Simulation summary

compound  symmetry  system  functional  result
Ir2Te3  No. 167  (01-12)-oriented surface, slab: large  RPBE  ΔE_Cl (RPBE) -0.33 eV; ΔE_F (RPBE) 0.33 eV; chlorine adsorption energy minus fluorine adsorption energy calculated with the RPBE functional -0.67 eV
Ti16N21  No. 12  (001)-oriented surface, slab: large  RPBE  ΔE_Cl (RPBE) 0.09 eV
PdRhO4  No. 10  (10-1)-oriented surface  RPBE  ΔE_Cl (RPBE) 0.62 eV
Co18Ge17B  No. 8  (010)-oriented surface, slab: large  RPBE  ΔE_Cl (RPBE) -1.23 eV; adsorption energy of OH calculated with the RPBE functional -1.43 eV; relative adsorption energy Ead(Cl) − Ead(OH) at the RPBE level 0.20 eV
RuAl3Ge2  No. 60  (110)-oriented surface, slab: large  RPBE  ΔE_Cl (RPBE) -1.42 eV; adsorption energy of OH calculated with the RPBE functional -1.04 eV; relative adsorption energy Ead(Cl) − Ead(OH) at the RPBE level -0.38 eV
GaTi4Ge3Te4  No. 111  (001)-oriented surface, slab: large  RPBE  ΔE_Cl (RPBE) 0.21 eV
Cu13Be3Ge2  No. 187  (10-10)-oriented surface  RPBE  ΔE_Cl (RPBE) -0.77 eV; adsorption energy of OH calculated with the RPBE functional -0.32 eV; relative adsorption energy Ead(Cl) − Ead(OH) at the RPBE level -0.45 eV
MgBeGa  No. 62  (210)-oriented surface, slab: large  RPBE  ΔE_Cl (RPBE) -1.99 eV; adsorption energy of OH calculated with the RPBE functional -1.99 eV; relative adsorption energy Ead(Cl) − Ead(OH) at the RPBE level 0.00 eV